DFT results

1. Si substituting for Ni at the Σ3 (112)[1-10] symmetric tilt grain boundary in CsCl-type NiAl, 2.49 solute atoms per nm²: r2SCAN meta-GGA (remark: the solute changed the boundary's structure) minimum Si–Ni separation 2.23 Å, minimum Si–Al separation 2.46 Å, Bader-analysis charge state of the silicon solute (negative = electrons gained) -1.34 e, increase in normal expansion over the pure, solute-free grain boundary 0.09 Å